Computed values

Formula; Space group; System; Theory; Remark; Formation energy ΔE_f with the Fermi level at the center of the bandgap [eV]
9R perovskite barium metasilicate; -; silicon interstitial (Si_{i}), Δμ at the growth limit of lowest defect ΔH_f; r2SCAN with HSE06 band edges; further charges may be stable; 2.84
Ba3Sn2O7; I4/mmm; interstitial Ba, in the growth that favours it most; r2SCAN with HSE06 band edges; further charges may be stable; 2.97